Simulation summary

Br4 K1 La1 (space group P4/mmm, No. 123) was studied in HSE, where its compression modulus equals 24 GPa.

Al1 Co3 Pt1 (space group Imm2, No. 44) (fixed PtCu<sub>3</sub>Al cell) was studied in GGA-PBEsol, where its compression modulus equals 163 GPa.

Within MACE-MPA-0 (machine-learned potential), As2 Bi1 Y3 (space group P-3m1, No. 164) (P3m1 configuration, 33% heteroatomic pairs) is found to have a compression modulus of 66 GPa.

Within MACE-MPA-0 (machine-learned potential), CoPd4In5 (space group P4/mmm) is found to have a compression modulus of 112 GPa.

Ni1 Rh2 Zr1 (space group Pmmm, No. 47) was studied in PET-OMat-S (machine-learned potential), where its compression modulus equals 193 GPa.

Mg3 Rh4 Ti1 (space group P4/mmm, No. 123) was studied in PET-OMAD-S (machine-learned potential), where its compression modulus equals 141 GPa.

Within HSE, Ge1 Mn4 Si1 W2 (space group P4/mmm, No. 123) is found to have a compression modulus of 284 GPa.

Within MACE-MPA-0 (machine-learned potential), Ba2 Cd1 O6 U1 (space group Fm-3m, No. 225) is found to have a compression modulus of 100 GPa.